First-principles data

At the transition-state theory on RPBE//r2SCAN+rVV10 level, the etch step (*Ge)2GeF2 + HCl(g) → (*Ge)GeClF2 + *GeH (HCl breaking the Ge-Ge back bond; once the site has reacted with 1 HF) on Ge(100)(2×1) with two H atoms per dimer (one on each Ge) (1.28 nm² cell) (remark: r2SCAN+rVV10 missed its lab check on barriers) shows a log10 of the rate of crossing the barrier in s⁻¹ (from the gas at 1 Torr, per free site, 25 °C) of -27.9, a log10 of the rate of crossing the barrier in s⁻¹ (from the gas at 1 Torr, per free site, 250 °C) of -14.6 and a log10 of the rate of crossing the barrier in s⁻¹ (from the gas at 1 Torr, per free site, 600 °C) of -7.4.

According to transition-state theory on HSE06-D3(BJ)//r2SCAN+rVV10 with a ωB97M-V cluster correction, the etch step (*O)SiF3 + FNO(g) → *ONO + SiF4(g) (FNO breaking the last Si-O back bond; once the site has reacted with 2 HF) on F-terminated α-cristobalite SiO2(101) (4.9 F nm⁻²) (1.63 nm² cell) (remark: r2SCAN+rVV10 missed its lab check on barriers; a lower path may exist) has a log10 of the rate of crossing the barrier in s⁻¹ (from the gas at 1 Torr, per free site, 25 °C) of -6.3, a log10 of the rate of crossing the barrier in s⁻¹ (from the gas at 1 Torr, per free site, 250 °C) of -3.5, a log10 of the rate of crossing the barrier in s⁻¹ (from the gas at 1 Torr, per free site, 600 °C) of -1.8, a log10 of the rate constant of crossing the barrier in s⁻¹ (from the adsorbed state, 25 °C) of -1.8, a log10 of the rate constant of crossing the barrier in s⁻¹ (from the adsorbed state, 250 °C) of 3.6 and a log10 of the rate constant of crossing the barrier in s⁻¹ (from the adsorbed state, 600 °C) of 6.5.

At the transition-state theory on r2SCAN+rVV10 level, the etch step (*Si)3SiF + H2O(g) → (*Si)2SiF(OH) + *SiH (H2O breaking the Si-Si back bond) on Si(111), with one H on each top Si atom (1.15 nm² cell) (remark: this method missed its lab check on barriers) shows a log10 of the rate of crossing the barrier in s⁻¹ (from the gas at 1 Torr, per free site, 25 °C) of -20.5, a log10 of the rate of crossing the barrier in s⁻¹ (from the gas at 1 Torr, per free site, 250 °C) of -10.8, a log10 of the rate of crossing the barrier in s⁻¹ (from the gas at 1 Torr, per free site, 600 °C) of -5.4, a log10 of the rate constant of crossing the barrier in s⁻¹ (from the adsorbed state, 25 °C) of -14.4 and a log10 of the rate constant of crossing the barrier in s⁻¹ (from the adsorbed state, 250 °C) of -3.7.

At the transition-state theory on ωB97M-V//r2SCAN+rVV10 level, the reaction O-H* + MoO2Cl2 → O-MoO2Cl* + HCl (first ligand exchange) on hydroxylated rutile-SnO2(110) carrying 4.7 terminal OH nm⁻² and 4.7 bridging OH nm⁻² (1.29 nm² cell) (remark: r2SCAN+rVV10 missed its lab check on barriers; sensitive to the slab's thickness) shows a log10 of the rate of crossing the barrier in s⁻¹ (from the gas at 1 Torr, per free site, 200 °C) of 3.6, a log10 of the rate of crossing the barrier in s⁻¹ (from the gas at 1 Torr, per free site, 300 °C) of 3.1, a log10 of the rate of crossing the barrier in s⁻¹ (from the gas at 1 Torr, per free site, 400 °C) of 2.8, a log10 of the rate constant of crossing the barrier in s⁻¹ (from the adsorbed state, 100 °C) of 3.8, a log10 of the rate constant of crossing the barrier in s⁻¹ (from the adsorbed state, 200 °C) of 5.9 and a log10 of the rate constant of crossing the barrier in s⁻¹ (from the adsorbed state, 300 °C) of 7.2.

At the transition-state theory on RPBE//r2SCAN+rVV10 level, the reaction Zn(CH3)2(g) → ZnCH3* + CH3* (dissociative adsorption) at the two atoms of one dimer (bare As and bare As) on bare GaAs (001) slab with a c(4×4)β surface reconstruction (the dimer is the middle one of its block, 1.28 nm² cell) (remark: r2SCAN+rVV10 missed its lab check on barriers; other bonds change too) shows a log10 of the rate of crossing the barrier in s⁻¹ (from the gas at 1 Torr, per free site, 400 °C) of -9.5, a log10 of the rate of crossing the barrier in s⁻¹ (from the gas at 1 Torr, per free site, 550 °C) of -7.3 and a log10 of the rate of crossing the barrier in s⁻¹ (from the gas at 1 Torr, per free site, 700 °C) of -5.8.

According to transition-state theory on RPBE//r2SCAN+rVV10, the etch step PF3(g) → F (on 1 In and 1 Zn) + PF2 (on 1 O) (PF3 breaking its P-F bond) on amorphous InGaZnO4 (bare surface) (1.16 nm² cell) (remark: not checked against measurements; one patch of a glass that a learned potential made) has a log10 of the rate of crossing the barrier in s⁻¹ (from the gas at 1 Torr, per free site, 25 °C) of -12.2, a log10 of the rate of crossing the barrier in s⁻¹ (from the gas at 1 Torr, per free site, 250 °C) of -6.8 and a log10 of the rate of crossing the barrier in s⁻¹ (from the gas at 1 Torr, per free site, 600 °C) of -3.6.

According to transition-state theory on HSE06-D3(BJ)//r2SCAN+rVV10, the ligand transfer F* + SOCl2 → Cl* + SOFCl, which hands Cl to a top Hf atom (originally bonded to 6 F) on (100) HfF4 surface (1.52 nm² cell) (remark: r2SCAN+rVV10 missed its lab check on barriers; a higher saddle may lie on the way; a lower path may exist; the products lie above the transition state) has a log10 of the rate of crossing the barrier in s⁻¹ (from the gas at 1 Torr, per free site, 150 °C) of -3.0, a log10 of the rate of crossing the barrier in s⁻¹ (from the gas at 1 Torr, per free site, 250 °C) of -2.3, a log10 of the rate of crossing the barrier in s⁻¹ (from the gas at 1 Torr, per free site, 350 °C) of -1.9, a log10 of the rate constant of crossing the barrier in s⁻¹ (from the adsorbed state, 150 °C) of -2.7, a log10 of the rate constant of crossing the barrier in s⁻¹ (from the adsorbed state, 250 °C) of 0.3 and a log10 of the rate constant of crossing the barrier in s⁻¹ (from the adsorbed state, 350 °C) of 2.4.

At the transition-state theory on RPBE//r2SCAN+rVV10 level, the reaction GeH4(g) → GeH3* + H* (dissociative adsorption; GeH3 goes to the Ge atom and H to the Ga atom) at the two atoms of one dimer (bare Ge and bare Ga) on unpassivated, adsorbate-free Ge(001) surface, 2×1 (2.56 nm² cell) (remark: r2SCAN+rVV10 missed its lab check on barriers; a lower path may exist) shows a log10 of the rate of crossing the barrier in s⁻¹ (from the gas at 1 Torr, per free site, 300 °C) of -5.2, a log10 of the rate of crossing the barrier in s⁻¹ (from the gas at 1 Torr, per free site, 400 °C) of -3.9 and a log10 of the rate of crossing the barrier in s⁻¹ (from the gas at 1 Torr, per free site, 500 °C) of -3.0.

According to transition-state theory on r2SCAN+rVV10, the reaction N-BCl2* + N2H4 → N-BCl(NHNH2)* + HCl (co-reactant's ligand exchange; following N-H* + BCl3 → N-BCl2* + HCl; the grafted B is bonded to one NH of the surface) on beta-Si3N4 (0001) surface, 6.0 NH2/nm² + 6.0 NH/nm² (1.50 nm² cell) (remark: this method missed its lab check on barriers; the products lie above the transition state) has a log10 of the rate of crossing the barrier in s⁻¹ (from the gas at 1 Torr, per free site, 400 °C) of 4.3, a log10 of the rate constant of crossing the barrier in s⁻¹ (from the adsorbed state, 100 °C) of 5.6, a log10 of the rate constant of crossing the barrier in s⁻¹ (from the adsorbed state, 200 °C) of 7.2, a log10 of the rate constant of crossing the barrier in s⁻¹ (from the adsorbed state, 300 °C) of 8.2 and a log10 of the rate constant of crossing the barrier in s⁻¹ (from the adsorbed state, 400 °C) of 8.9.

According to transition-state theory on HSE06-D3(BJ)//r2SCAN+rVV10, the reaction SiHCl3(g) → SiHCl2* + Cl* (dissociative adsorption) at two neighbouring atoms of a step's edge (bare Si and bare Si) on 4H-polytype SiC, (000-1) surface with bilayer steps, remaining dangling bonds terminated by H (2.62 nm² cell) (remark: r2SCAN+rVV10 missed its lab check on barriers; a lower path may exist; a spin crossing wasn't calculated; a structure isn't fully relaxed; its electronic state is in doubt) has a log10 of the rate of crossing the barrier in s⁻¹ (from the gas at 1 Torr, per free site, 1100 °C) of 2.9, a log10 of the rate of crossing the barrier in s⁻¹ (from the gas at 1 Torr, per free site, 1350 °C) of 2.9 and a log10 of the rate of crossing the barrier in s⁻¹ (from the gas at 1 Torr, per free site, 1600 °C) of 2.9.

At the transition-state theory on HSE06-D3(BJ)//r2SCAN+rVV10 level, the etch step PF3(g) → F (on 1 Hf) + PF2 (on 1 O) (PF3 breaking its P-F bond) on adsorbate-free amorphous HfO2 (1.19 nm² cell) (remark: not checked against measurements; a lower path may exist; one patch of a glass that a learned potential made) shows a log10 of the rate of crossing the barrier in s⁻¹ (from the gas at 1 Torr, per free site, 600 °C) of 4.6, a log10 of the rate constant of crossing the barrier in s⁻¹ (from the adsorbed state, 25 °C) of 9.6, a log10 of the rate constant of crossing the barrier in s⁻¹ (from the adsorbed state, 250 °C) of 10.7 and a log10 of the rate constant of crossing the barrier in s⁻¹ (from the adsorbed state, 600 °C) of 11.4.

At the transition-state theory on rev-vdW-DF2//r2SCAN+rVV10 level, the reaction PH3(g) → PH2* + H* (dissociative adsorption) at the two atoms of one dimer (bare Si and bare Si) on clean, fully strained Si0.25Ge0.75(001)-2×1, lattice-matched in plane to Si (strain −3.0%) (2.36 nm² cell) (remark: r2SCAN+rVV10 missed its lab check on barriers; one random arrangement of the alloy) shows a log10 of the rate of crossing the barrier in s⁻¹ (from the gas at 1 Torr, per free site, 300 °C) of 4.5, a log10 of the rate of crossing the barrier in s⁻¹ (from the gas at 1 Torr, per free site, 400 °C) of 4.2, a log10 of the rate of crossing the barrier in s⁻¹ (from the gas at 1 Torr, per free site, 500 °C) of 4.0, a log10 of the rate constant of crossing the barrier in s⁻¹ (from the adsorbed state, 300 °C) of 7.0, a log10 of the rate constant of crossing the barrier in s⁻¹ (from the adsorbed state, 400 °C) of 7.8 and a log10 of the rate constant of crossing the barrier in s⁻¹ (from the adsorbed state, 500 °C) of 8.4.

At the transition-state theory on rev-vdW-DF2//r2SCAN+rVV10 level, the ligand transfer F* + SOCl2 → Cl* + SOFCl, which hands Cl to a top Zn atom (originally bonded to 4 F and 1 O) on fluorinated wurtzite ZnO(10-10) with 11.9 F/nm² (1.34 nm² cell) (remark: r2SCAN+rVV10 missed its lab check on barriers; the products lie above the transition state; the surface is metastable, as it has a lower form) shows a log10 of the rate of crossing the barrier in s⁻¹ (from the gas at 1 Torr, per free site, 150 °C) of -3.9, a log10 of the rate of crossing the barrier in s⁻¹ (from the gas at 1 Torr, per free site, 250 °C) of -3.1, a log10 of the rate of crossing the barrier in s⁻¹ (from the gas at 1 Torr, per free site, 350 °C) of -2.5, a log10 of the rate constant of crossing the barrier in s⁻¹ (from the adsorbed state, 150 °C) of 5.2, a log10 of the rate constant of crossing the barrier in s⁻¹ (from the adsorbed state, 250 °C) of 6.6 and a log10 of the rate constant of crossing the barrier in s⁻¹ (from the adsorbed state, 350 °C) of 7.5.

At the transition-state theory on r2SCAN+rVV10 level, the etch step (*Ge)2(*GeH)Si(OH) + HBr(g) → (*Ge)2(*GeH)SiBr + H2O(g) (HBr replacing OH) on slab of Si0.5Ge0.5(100) with OH and H bonded to the Si and Ge atoms of each dimer, respectively, on alternating sides of the row (at the Si that starts bonded to O at 1.66, Ge at 2.39, Ge at 2.39 and Ge at 2.46 Å, whose 1.66 Å bond breaks, 1.22 nm² cell) (remark: this method missed its lab check on barriers; one random arrangement of the alloy) shows a log10 of the rate of crossing the barrier in s⁻¹ (from the gas at 1 Torr, per free site, 25 °C) of -3.5, a log10 of the rate of crossing the barrier in s⁻¹ (from the gas at 1 Torr, per free site, 250 °C) of -1.1, a log10 of the rate of crossing the barrier in s⁻¹ (from the gas at 1 Torr, per free site, 600 °C) of 0.2, a log10 of the rate constant of crossing the barrier in s⁻¹ (from the adsorbed state, 25 °C) of -0.1, a log10 of the rate constant of crossing the barrier in s⁻¹ (from the adsorbed state, 250 °C) of 5.2 and a log10 of the rate constant of crossing the barrier in s⁻¹ (from the adsorbed state, 600 °C) of 8.0.

According to transition-state theory on ωB97M-V//r2SCAN+rVV10, the ligand transfer O* + COF2 → O-COF* + F*, which hands F to a top Mo atom (originally bonded to 6 O) on clean α-MoO3(010) (1.29 nm² cell) (remark: not checked against measurements; the slab may be too thin) has a log10 of the rate of crossing the barrier in s⁻¹ (from the gas at 1 Torr, per free site, 150 °C) of -18.2, a log10 of the rate of crossing the barrier in s⁻¹ (from the gas at 1 Torr, per free site, 250 °C) of -14.5, a log10 of the rate of crossing the barrier in s⁻¹ (from the gas at 1 Torr, per free site, 350 °C) of -12.0, a log10 of the rate constant of crossing the barrier in s⁻¹ (from the adsorbed state, 150 °C) of -10.4, a log10 of the rate constant of crossing the barrier in s⁻¹ (from the adsorbed state, 250 °C) of -6.2 and a log10 of the rate constant of crossing the barrier in s⁻¹ (from the adsorbed state, 350 °C) of -3.4.

At the transition-state theory on HSE06-D3(BJ)//r2SCAN+rVV10 level, the reaction O-H* + InMe3 → O-InMe2* + CH4 (first ligand exchange) on anatase TiO2(001) surface hydroxylated with 4.7 singly coordinated (terminal) OH per nm² (1.28 nm² cell) (remark: r2SCAN+rVV10 missed its lab check on barriers) shows a log10 of the rate of crossing the barrier in s⁻¹ (from the gas at 1 Torr, per free site, 400 °C) of 4.2, a log10 of the rate constant of crossing the barrier in s⁻¹ (from the adsorbed state, 100 °C) of 7.9, a log10 of the rate constant of crossing the barrier in s⁻¹ (from the adsorbed state, 200 °C) of 9.0, a log10 of the rate constant of crossing the barrier in s⁻¹ (from the adsorbed state, 300 °C) of 9.7 and a log10 of the rate constant of crossing the barrier in s⁻¹ (from the adsorbed state, 400 °C) of 10.2.